Simulation summary

(Be, F) co-doped anatase TiO2 (1 Be_Ti + 2 F_O in 8 f.u.), most favorable arrangement found, P1 symmetry, no external stress, a ≤ b in the ideal anatase frame by PBEsol (remark: not checked against measurements; includes local shifts around the defects) → site-averaged Ti polar displacement δa 0.008 Å, b component of the average Ti polar displacement 0.010 Å, polar displacement parallel to c averaged over titanium sites 0.073 Å
Si4O5N2 on Si(001), N atom (bonded to 3 Si at 1.69 to 1.78 Å; 0.6 Å into the Si from the interface) in a stack by HSE06 (remark: one small model of the interface) → net charge on N from ground-state IAO population analysis -1.11 e
amorphous In_5Si_1O_x by HSE06 (remark: a learned potential made the glass; not checked against measurements; this method's gaps are too narrow, to judge by measurements on In-Ga-Zn oxides; larger cells give narrower gaps) → calculated band gap counting localised tail states as part of the bands 2.38 eV
InGaZnO4 (amorphous, quench rate = 3 K/ps), O atom (bonded to 2 In, 1 Ga and 1 Zn at 1.88 to 2.32 Å), defect-free, melt-quenched sample 4 by HSE06 on r2SCAN geometries (remark: such values missed their lab check; a learned potential made the glass; the sign means little, as η is near 1) → ¹⁷O quadrupolar coupling constant C_Q -3.30 MHz
octafluorocyclobutane adsorbed on bare cubic TaN(100), distorted, coverage 0.65 per nm², reacted: split into C4F6 (on Ta) and 2 × F (on Ta), 2 C-F bonds opened by rev-vdW-DF2 (remark: the thin slab distorts; the surface is metastable, as it has a lower form) → shortest F-Ta bond length between adsorbate and surface 1.93 Å
gaseous SiH3(OH), name: silanol by ωB97M-V without VV10//ωB97X-D3(BJ) → net dipole moment 1.30 D
Hf2Au (space group I4/mmm), r2SCAN structure by r2SCAN → average Fermi velocity 6.53 ×10⁵ m/s
Sr/Zr co-substituted GaN in the layered hexagonal phase, kept flat, with cation-site fractions of 8.33% and 8.33%, respectively, zero stress, one Ga40Sr4Zr4N48 special quasirandom structure (SQS) by r2SCAN+rVV10 → effective coordination number of Ga 3.6, mean bond length of gallium atoms 1.962 Å, effective coordination number of Sr 4.7, mean bond length of strontium atoms 2.372 Å, effective coordination number of Zr 4.6, mean bond length of zirconium atoms 2.119 Å
otherwise H-covered Si(001)-2×1 with rebonded SB steps, reaction SiH3CH3(g) → SiH2CH3* + H* (dissociative adsorption) at the two atoms of the upper terrace's last dimer (bare Si and bare Si), 4.73 nm² cell by transition-state theory on rev-vdW-DF2//r2SCAN+rVV10 (remark: r2SCAN+rVV10 missed its lab check on barriers) → log10 k (s⁻¹) for barrier crossing from the adsorbed state, 800 °C 10.9
short-circuited SrRuO3/BaTiO3/SrRuO3 (001) capacitor with a tetragonal P4mm film and SrO-terminated electrodes, 17 cation planes thick, ending in TiO2, cubic perovskite SrRuO3 strained to fit the film, abrupt single-domain model, with Al in place of all the outermost cations at its top interface, polarized toward the top interface, at the interface that the polarization points away from by r2SCAN+rVV10 (remark: not checked against measurements) → interlayer spacing between the last cation layer of the film and the first electrode layer 1.98 Å, Δz_buckling (first electrode layer) 0.11 Å, area-normalized Bader charge of the adjacent half-electrode 2.15 e/nm², mean QTAIM charge of the outermost O atoms in the film -1.31 e, Δz_max of the film's O beyond its outermost cations 0.14 Å
the gas-phase reaction Zr(iBu)(OMe)3 → ZrH(OMe)3 + Me2C=CH2 by ωB97M-V//PBE0-D3(BJ) (remark: not checked against measurements) → enthalpy change of the reaction at 298 K 98.1 kJ/mol, Gibbs free energy of reaction at 298 K and 1 bar 51 kJ/mol, Gibbs free energy of reaction at 500 K and 1 bar 16 kJ/mol, Gibbs free energy of reaction at 700 K and 1 bar -19 kJ/mol
the aqueous oxidation of the Ge-Si bond of Ge(GeH3)2(OH)-SiH3 (a cluster model of SiGe) by peracetic acid, 3 further explicit waters, etchant at 1 mol/L, multistep oxidation by ωB97M-V/C-PCM//B3LYP-D4 (remark: this method missed its lab check; the vibrations don't confirm a saddle; ωB97M-V's barriers for Ge and SiGe are far above those from measured etch rates) → free energy of activation ΔG_act (25 °C, max. rise from reactants or any prior minimum) 79.0 kJ/mol, log10 of the Eyring rate constant per bond (s⁻¹) at 25 °C and 1 M etchant -1.0
SiH3Cl adsorbed on the Si-terminated TaSi2(10-12) surface by detailed balance with unit sticking on r2SCAN+rVV10//rev-vdW-DF2 (remark: the same calculation in rev-vdW-DF2 missed its lab check on binding energies) → log10 of the desorption rate constant in s⁻¹ at 200 °C 6.0, log10 of the desorption rate constant in s⁻¹ at 300 °C 7.9, log10 of the desorption rate constant in s⁻¹ at 400 °C 9.1
silicon oxidation by aqueous Br2 in the cluster approximation (Si-Si bond of Si(SiH3)F2-SiH3), microsolvated by 3 additional waters, 1 mol/L etchant, concerted oxidation by PBE0-D3(BJ)/SMD//B3LYP-D4 (remark: this method missed its lab check) → free energy of activation ΔG_act (25 °C, max. rise from reactants or any prior minimum) 72.7 kJ/mol, log10 of the Eyring rate constant per bond (s⁻¹) at 25 °C and 1 M etchant 0.1
reactant-side complex on the gas-phase pathway from HfCl4 + SiF(OH)(OSiH3)2 to Hf(OSiF(OSiH3)2)Cl3 + HCl, singlet; second reactant: a molecular model of a silanol beside a fluoride; surface modeled: silica by ωB97X-D3(BJ) → r_Hf–Cl (bond cleaved in the reaction) 2.37 Å, bond order (Mayer) of the Hf–Cl bond broken on going from reactants to products 1.02, r_H–O (bond cleaved in the reaction) 0.97 Å, bond order (Mayer) of the H–O bond broken on going from reactants to products 0.89, d(Hf–O) for the bond formed by the reaction 2.31 Å, Mayer bond order of the Hf–O bond formed in the reaction 0.32
the gas-phase reaction Co(mmp)2 → Co(mmp) + mmp, mmp: 1-methoxy-2-methyl-2-propoxo by a collision-limit estimate on ωB97M(2)//PBE0-D3(BJ) (remark: not checked against measurements; a ground state's spin is unsure) → upper-bound log10 k(p→∞) at 200 °C, with k in s⁻¹ -28.2, upper-bound log10 k(p→∞) at 300 °C, with k in s⁻¹ -19.6, upper-bound log10 k(p→∞) at 400 °C, with k in s⁻¹ -13.5
reaction Ir(C2H4)2Cp(g) + 1/4 CH3OH(g) → Ir(s) + CpH(g) + 2 C2H4(g) + 1/4 CO(g) by rev-vdW-DF2 (remark: this method missed its lab check, putting depositions too far uphill) → electronic energy change of the reaction, ΔE 0.31 eV, Gibbs free energy of reaction at 200 °C and 1 bar partial pressure of each gas -1.35 eV, Gibbs free energy of reaction at 300 °C and 1 bar partial pressure of each gas -1.67 eV, Gibbs free energy of reaction at 400 °C and 1 bar partial pressure of each gas -1.98 eV
gas-phase reaction Nb(NtBu)I3 → Nb(NtBu)I2 + I by a collision-limit estimate on r2SCAN-D4//PBE0-D3(BJ) (remark: not checked against measurements) → upper-bound log10 k(p→∞) at 200 °C, with k in s⁻¹ -15.7, upper-bound log10 k(p→∞) at 300 °C, with k in s⁻¹ -9.7, upper-bound log10 k(p→∞) at 400 °C, with k in s⁻¹ -5.6
Al-doped polar orthorhombic ZrO2 (Pca2₁) with Al on 6.25% of cation sites and charge-compensating vacancies on 1.56% of O sites, (001)-oriented film, ε = +1% (biaxial), one Zr30Al2O63 special quasirandom structure, monodomain, x1 along the long cell axis, x3 along P referenced to fluorite by r2SCAN (remark: not checked against measurements; the polar phase is strongly distorted) → elastic constant C11 251 GPa, elastic constant C22 364 GPa, elastic constant C33 373 GPa, elastic constant C23 125 GPa, elastic constant C13 81 GPa, elastic constant C12 90 GPa
amorphous SiO2 with a surface OH density of 4.1 nm⁻², surface O atom (bonded to Si, and to Hf of the adsorbate; 0.5 Å below the adsorbate-free surface's top heavy atom; one of 2 alike) beside the adsorbed product of the step O-H* + O-HfBr3* → (O)2HfBr2* + HBr (earlier: HfBr4 binds at O-H and loses Br as HBr), surface coverage 0.69 nm⁻² by PBEsol ΔSCF on r2SCAN+rVV10 geometries (remark: its lab check passed, but had no case like this; one small patch, and a learned potential made the glass; the surface is metastable, as it has a lower form; the product may have lower forms) → O 1s core ionization energy (relative to the vacuum level of the surface with no adsorbate, calibrated using one experimental peak) 537.56 eV, O 1s core-level shift with respect to the substrate line -0.60 eV
wurtzite Al0.67Sc0.33N with substitutional Be (4.17% of cations) and substitutional O (4.17% of anions), stress-free, one Al30Sc16Be2N46O2 SQS, homogeneous ferroelectric reversal along the path through the layered-hexagonal nonpolar reference by HSE06 on r2SCAN+rVV10 geometries → calculated band gap (at the transition state) 2.87 eV
decomposition of adsorbed Al(C2H5)2Cl to adsorbed Al(C2H5)Cl and adsorbed C2H5 on Al/Ir-terminated IrAl(110) by RPBE//rev-vdW-DF2 → activation energy from the adsorbed reactant 0.07 eV, TS energy vs. gas-phase reactant -0.70 eV
single Na atom on free-standing monolayer 1H-TaS2 with one S of the top layer substituted by O by r2SCAN+rVV10 on rev-vdW-DF2 geometries (remark: not checked against measurements; noisy, as this method makes the sheet falsely magnetic) → permeation barrier through the sheet from the upper side, relative to the adsorption site where the atom lands 5.29 eV, penetration barrier from below, relative to the landing site 5.15 eV
hexagonal La2O3, As(La) by r2SCAN → minimum As–O interatomic distance in charge state +2 1.70 Å, Δr(As) from the lattice site, q = +2 0.71 Å, minimum As–O interatomic distance in charge state 0 1.82 Å, Δr(As) from the lattice site, q = 0 0.03 Å
chlorine-passivated silicon (001) 2×1 surface at −3.0% strain parallel to the surface, reaction Ge (second layer) + Si (top layer) → Ge (top layer) + Si (second layer) (direct exchange between the top two layers; the two bonded atoms swap places directly, with no adatom or vacancy to help), A = 2.22 nm² per surface cell by RPBE//r2SCAN+rVV10 (remark: not checked against measurements) → reaction energy (ΔE_rxn) 0.28 eV
Ti3AlC2 (space group P63/mmc), (0001) top surface, current along [11-20], single crystal with fully diffuse surfaces by r2SCAN + a Boltzmann size-effect model (remark: not checked against measurements; its bulk resistivity comes from a calculation that missed its lab check) → resistivity of a 5 nm wide square wire at 295 K 36.2 μΩ-cm, resistivity of a 10 nm wide square wire at 295 K 24.0 μΩ-cm, resistivity of a 20 nm wide square wire at 295 K 17.8 μΩ-cm
molecule of HNO3 in an aqueous environment, singlet, protonated at O; ligand, in any protonation state: nitrate by ωB97M-V/SMD//B3LYP-D4 with 12 explicit outer waters (remark: a structure keeps a stray imaginary mode; a species often fell apart among outer waters) → average total IAO charge on the outer-sphere water molecules 0.17 e
amorphous oxide with a metal composition of In:Ga:Zn = 1:1:4, Zn atom (neighbours O at 2.02, 2.02, 2.02 and 2.02 Å; nearest metal Zn at 2.83 Å; 4.18 Å from the defect) at interstitial H (charge 0; as H on metal; nearest metals Zn at 1.8 Å, Zn at 1.9 Å, Zn at 2.9 Å, Zn at 2.9 Å and Ga at 3.2 Å) by HSE06 on r2SCAN geometries (remark: a learned potential made the glass; this form is never the stable one in HSE06) → site-projected s spin magnetisation (PAW sphere) -0.001 electrons, p-orbital spin population in the atom's PAW sphere -0.001 electrons, d spin density integrated over the atom's PAW sphere 0.002 electrons
a shorted capacitor of wurtzite GaN (0001) between N-ended ZrN(111) electrodes, 8 cation planes thick, rock-salt ZrN strained to fit the film, abrupt single-domain model by PBEsol on r2SCAN+rVV10 geometries (remark: not checked against measurements; carriers spilled into the film in r2SCAN+rVV10, so barriers and fields reflect a pinned band edge, not the interface) → out-of-plane electric field E_film (negative if opposed to the polarization P) 6.0 MV/cm
gas-phase reaction Ba(OiPr)2 → Ba(OH)(OiPr) + propene by ωB97M-V//PBE0-D3(BJ) (remark: not checked against measurements) → single-step enthalpy barrier at 298 K 250.7 kJ/mol, one-step free-energy barrier, ΔG‡, at T = 298 K and p = 1 bar 250 kJ/mol, one-step free-energy barrier, ΔG‡, at T = 500 K and p = 1 bar 250 kJ/mol, one-step free-energy barrier, ΔG‡, at T = 700 K and p = 1 bar 249 kJ/mol
beryllium oxide BeO (space group P6_3mc), I1-type BSF on (0001), compressed by 3% perpendicular to the plane, with the work term for that constant stress included, periodic images 49 Å apart by r2SCAN (remark: not checked against measurements) → calculated band gap reduction 0.035 eV, valence band maximum relative to that of the perfect crystal 0.011 eV, E_CBM − E_CBM(perfect crystal) -0.024 eV
dissociative (e,2e) reaction of gas-phase MoH(CO)4 leading to neutral Mo(CO)4 and the H⁺ ion by PBE0-D3(BJ)//ωB97X-D3(BJ) (remark: not checked against measurements) → 0 K thermochemical limit for the reaction 15.28 eV